DFT results

Formula  Space group  Case  Method  Remark  Result
(010)-oriented monoclinic AuZn5 surface  P2_1/m  12.0 Å thick film  HSE06  -  calculated band-gap energy 0.00 eV
(110)-oriented tetragonal Hf2Mg2Ti surface  I4/mmm  4.2 Å thick film  HSE06  -  workfunction 3.56 eV
(001)-oriented orthorhombic CrMnV3 surface  Cmcm  4.0 Å thick film  PBEsol  -  surface energy σ 3.21 J m⁻²
(100)-oriented tetragonal Ge2Ni2Np surface  I4/mmm  4.0 Å thick film  r2SCAN  not the ground state  magnetization M 0.85 μB per atom